a-InZnO (In:Zn = 2:1), 24 Zn atoms, pristine structure from quench run 7 by HSE06 on r²SCAN geometries (remark: such values missed their lab check; a learned potential made the glass) => mean absolute C_Q(⁶⁷Zn) (all sites) 20.4 MHz, magnitude of the ⁶⁷Zn quadrupole coupling constant C_Q averaged over the 15 atoms with 4 O nearest neighbors 22.5 MHz, magnitude of the ⁶⁷Zn quadrupole coupling constant C_Q averaged over the 9 atoms with 5 O nearest neighbors 17.0 MHz
amorphous multicomponent oxide with In, Ga and Zn cations in a mole ratio of 5:1:6, O atom (neighbours Zn at 1.93 Å (which has 4 O), In at 2.13 Å (6 O), In at 2.20 Å (5 O); 2.59 Å from the defect) at interstitial H (charge -1; as H on metal; nearest metals In at 1.9 Å, In at 2.1 Å, Zn at 2.7 Å, Zn at 2.9 Å and In at 3.1 Å) by DFT-r2SCAN (remark: such values missed their lab check; a learned potential made the glass; usually not the lowest form at this charge) => C_Q(¹⁷O) 2.38 MHz, ηQ 0.44
bare tetragonal SrTiO3(001), TiO2-ended, ordered monolayer of the thiol C8H18S (R-SH → RS* + H*, R = octyl, H* on a surface anion), molecules packed at 3.3 per nm², 1 to a cell by rev-vdW-DF2 (remark: this kind of calculation missed its lab check; such changes were mostly too negative) => coating-induced vacuum level shift without band bending 0.29 eV
amorphous multicomponent oxide with In, Ga and Zn cations in a mole ratio of 3:1:2, O atom (bonded to 3 In and 1 Zn; 3.42 Å from the defect) at an O vacancy (charge +2; the missing O was bonded to 1 In, 2 Ga and 1 Zn; nearest metals Zn at 2.2 Å, Ga at 2.3 Å, Ga at 2.4 Å, In at 2.5 Å and Zn at 3.4 Å) by DFT-r2SCAN (remark: such values missed their lab check; a learned potential made the glass) => C_Q(¹⁷O) -2.66 MHz, ηQ 0.59
gaseous Si(iPr)F2, name: difluoro(isopropyl)silicon by binary-encounter-Bethe (BEB) theory on G0W0 levels//ωB97X-D3(BJ) (remark: this method missed its lab check) => maximum of the total ionization cross section σ_ion(E) for electron collisions 13.4 Å²
amorphous In-Ga-Zn oxide (In:Ga:Zn = 10:1:1), In atom (bonded to 6 O; 2.40 Å from the defect) at interstitial H (charge -1; as a hydroxyl; nearest metals In at 2.4 Å, In at 2.7 Å, In at 2.8 Å, Ga at 2.9 Å and In at 3.4 Å) by LAK on r²SCAN geometries (remark: such values missed their lab check, which had only other elements; a learned potential made the glass; the structure isn't a minimum in HSE06; it may ionize in a larger cell; metals trap two of the electrons, and in HSE06 such forms are almost never as stable as charge +1; includes a lasting rearrangement of the glass) => C_Q(¹¹⁵In) 164 MHz
clean Si(100)-p(2×2) buckled-dimer surface after addition of 1.7 H atoms per nm², recoil ejection of SiH from the surface, COM kick to SiH along the outward normal, E_recoil = 9.505 eV, 3 Si-Si bonds to slab, group's Si at depth 1.38 Å from topmost atom, A_cell = 1.18 nm², T = 0 K, one run by r²SCAN molecular dynamics => pull-back force on SiH at 6.91 fs 3.52 eV/Å, pull-back force on SiH at 14.36 fs 4.57 eV/Å, pull-back force on SiH at 23.42 fs 3.98 eV/Å, pull-back force on SiH at 32.84 fs 1.81 eV/Å, pull-back force on SiH at 44.25 fs 1.31 eV/Å, pull-back force on SiH at 58.58 fs 1.22 eV/Å
atomic H adsorbed on Si-terminated MnP-type RhSi(011) (axes b < a < c) precovered with 15.2 H per nm², A = 1.58 nm² by optB88-vdW//rev-vdW-DF2 (remark: the same calculation in rev-vdW-DF2 missed its lab check on clean surfaces) => E_f [reference species: H₂(g)] 0.12 eV, shift in adsorption energy vs. the clean surface (positive if weaker) 0.43 eV
5-layer MoSe₂ in the AbA–BcB–CaC–AbA–CaC stacking order (bottom to top), site letters run upward through the stack, cations lowercase and anions uppercase by r²SCAN+rVV10 (remark: not checked against measurements) => atom-averaged electrostatic potential of layer 5 minus that of layer 4 (counting from the bottom) 38.3 mV, areal density of electrons transferred upward from layer 4 to layer 5 -1.42 ×10¹² cm⁻²
a-InGaO (In:Ga = 3:1), O atom (bonded to 3 In at 2.04 to 2.09 Å), pristine structure from quench run 6 by HSE06 on r²SCAN geometries (remark: such values missed their lab check; a learned potential made the glass) => C_Q(¹⁷O) 4.64 MHz
bare monoclinic HfO2(-111), reaction CCTBA → CO* + C11H10Co2O5* (dissociative adsorption), 1.31 nm² cell by RPBE//r²SCAN+rVV10 (remark: not checked against measurements) => energy of the product relative to the separated reactants 2.69 eV, ΔE_rxn from the separated reactants to the product, at the most favourable site found 1.46 eV
TS for gas-phase protolytic ligand exchange between RuCl₄ and CH₃CH(CH₃)OH forming Ru(CH₃CH(CH₃)O)Cl₃ with release of HCl, singlet pathway by ωB97X-D3(BJ) => length of the developing hydrogen–chlorine bond 1.51 Å, BO_Mayer(H–Cl) of the forming bond 0.58